Q: What does PET-MAD-S 1.6 (machine-learned potential) give for CdMg$_3$Se$_6$Zn$_2$ in Cm, No. 8?
A: The VRH shear modulus G is 20.20 GPa, the E$_{VRH}$ is 53.61 GPa, the ν$_{VRH}$ is 0.327, the polycrystalline longitudinal elastic wave velocity v$_l$ is 4.282 km s⁻¹, the polycrystalline transverse sound velocity is 2.171 km s⁻¹ and the Debye temperature from elastic constants is 246.1 K.

Q: What does MACE-MPA-0 (machine-learned potential) give for MgNi$_2$ in Pnma, No. 62?
A: The VRH shear modulus G is 50.74 GPa, the E$_{VRH}$ is 131.9 GPa, the ν$_{VRH}$ is 0.300, the polycrystalline longitudinal elastic wave velocity v$_l$ is 5.395 km s⁻¹, the polycrystalline transverse sound velocity is 2.883 km s⁻¹ and the Debye temperature from elastic constants is 409.4 K.

Task: estimate the PET-MAD-S 1.6 (machine-learned potential) result for Pb2Sn2SeS3 in I4/mmm.
Answer: VRH shear modulus G 26.73 GPa, E$_{VRH}$ 68.88 GPa, single-crystal elastic constant C11 127.5 GPa, single-crystal elastic constant C12 18.83 GPa, single-crystal elastic constant C13 17.35 GPa and single-crystal elastic constant C33 125.9 GPa

Q: What does PET-OMat-S (machine-learned potential) give for CoNi$_3$Ru$_3$ in Imm2, No. 44?
A: The VRH shear modulus G is 107.8 GPa, the E$_{VRH}$ is 277.9 GPa, the ν$_{VRH}$ is 0.289, the polycrystalline longitudinal elastic wave velocity v$_l$ is 5.894 km s⁻¹, the polycrystalline transverse sound velocity is 3.209 km s⁻¹ and the Debye temperature from elastic constants is 462.9 K.